Crystal, System, Method, Remark, Result
bare Ru(0001) slab, "reaction MoOF4 → MoOF3* + F*, 1.01 nm² surface unit cell", optB88-vdW//r²SCAN+rVV10, not checked against measurements, ΔE_r for forming the adsorbed products from the non-interacting reactants -2.05 eV
surface reaction HI_ad → H_ad + I_ad on Mo(110) in the presence of 10.7 preadsorbed O per nm², 1.12 nm² surface supercell, rev-vdW-DF2, not checked against measurements; the layer rearranges into a lower form than its reference; the layer has a lower arrangement that the search missed, reaction energy with each species adsorbed separately -1.76 eV
organosilicate glass (SiCOH) with CH3/Si = 2/3 (Si27C18O45H54 model), "reaction Si-CH3 + HCl → Si-Cl + CH4 of one molecule with one Si-CH3 bond, one site picked for a low-lying TS, d(Si–C) = 1.84 Å, attacked Si bound to 3 O + 1 C, leaving C to 3 H + 1 Si, ∠Si–C–X = 109°, 112°, 112°", r²SCAN+rVV10, this method missed its lab check on reaction energies; the glass is a bond-switching model, "energy of reaction (referenced to the free gas and pristine glass, with the byproduct desorbed to the gas phase, negative when favorable) -1.11 eV"
IrF* dissociation to Ir* and F* on Ir(211) at a preadsorbed H coverage of 5.5 nm⁻², 1.09 nm² surface supercell, r²SCAN+rVV10//rev-vdW-DF2, this method puts whole depositions too far uphill, reaction energy with each species adsorbed separately 0.80 eV
the reaction Cu(CH3N(CH3)CH2C(CH3)O)* → Cu* + CH3N(CH3)CH2C(CH3)O* on Cu(111), -, RPBE//rev-vdW-DF2, this method puts whole depositions too far uphill, reaction energy with each species adsorbed separately 0.95 eV
"loss of one Cl atom from adsorbed AlCl3 to the Rh(211) surface, leaving AlCl2* and Cl*", -, rev-vdW-DF2, this method puts whole depositions too far uphill, reaction energy with each species adsorbed separately -0.43 eV
the reaction CH3C(CH2)NC* → CH3C(CH2)N* + C* on Ni/Si-terminated NiSi(111), -, RPBE//rev-vdW-DF2, not checked against measurements; the surface itself rearranges, reaction energy with each species adsorbed separately -0.34 eV
amorphous Al2O3 with 7.2 OH per nm², "reaction OH* + PhCOOH → C7H5O2* + H2O (PhCOOH = benzoic acid), 1.11 nm² cell", optB88-vdW//r²SCAN+rVV10, not checked against measurements; one patch of a glass that a learned potential made; other bonds change too; the slab has a lower form, reaction energy from the separated reactants to the separated products -0.83 eV; product desorption energy 0.43 eV
formation of CH3CH(CH3)CH3* and TiBr3* from Ti(CH3CH(CH2)CH3)Br3* and H* on the Al termination of Al3Ti(110), -, RPBE//rev-vdW-DF2, this method puts whole depositions too far uphill; the program warned about an electronic state, reaction energy with each species adsorbed separately -1.04 eV
H loss from adsorbed CH3CH2C to give CH3CHC* and H* on β-Mo2N(001) with Mo/N termination, -, RPBE//rev-vdW-DF2, not checked against measurements, reaction energy with each species adsorbed separately -0.09 eV
dissociation of cyclo[CH(SiH3)CHCHCHCH]* into cyclo[CH(SiH2)CHCHCHCH]* and H* on the Si-terminated IrSi(011) surface (axes b < a < c), -, r²SCAN+rVV10//rev-vdW-DF2, not checked against measurements, reaction energy with each species adsorbed separately -1.69 eV
a-Si3N4 with 4.3 NH2/nm² and 4.3 NH/nm², "reaction C3H8Cl2NSi* + H* → C3H9Cl2NSi at a full inhibitor layer of trichloro(propyl)silane (bound by Si(nPr)Cl3 + H* → SiC3H7Cl2* + HCl; 2.6 per nm²), 1.16 nm² surface unit cell", HSE06-D3(BJ)//r²SCAN+rVV10, r2SCAN+rVV10 missed its lab check on layers' densities and losses; its edge-sharing tetrahedra may be unusually reactive; one patch of a glass that a learned potential made; other bonds change too; the slab has a lower form, reaction energy with products adsorbed 2.31 eV; ΔE_rxn to the separated products 3.37 eV; product desorption energy 1.06 eV
reaction Al(CH3CH(CH2)CH3)3Cl* + Cu* → Al(CH3CH(CH2)CH3)2Cl* + Cu(CH3CH(CH2)CH3)* on Al-terminated θ-CuAl2(001), -, rev-vdW-DF2, this method puts whole depositions too far uphill; the surface itself rearranges, reaction energy with each species adsorbed separately -0.36 eV
*CHNCH → *HCN + *CH on the Si-terminated (112) facet of tetragonal-phase MoSi2, -, optB88-vdW//rev-vdW-DF2, not checked against measurements; the surface itself rearranges, reaction energy with each species adsorbed separately -0.97 eV
reaction Ni(dmap)2* → Ni(CH3N(CH3)CH2C(CH3)O)(dmap)* + H* on Al/Ni-terminated NiAl(110), dmap: 1-dimethylamino-2-propoxide, RPBE//rev-vdW-DF2, this method puts whole depositions too far uphill, reaction energy with each species adsorbed separately 0.15 eV
Al–I bond cleavage in Al(CH3CH(CH2)CH3)2I* to give Al(CH3CH(CH2)CH3)2* and I* on the Al-terminated (110) surface of Al3Ta, -, RPBE//rev-vdW-DF2, this method puts whole depositions too far uphill, reaction energy with each species adsorbed separately 0.06 eV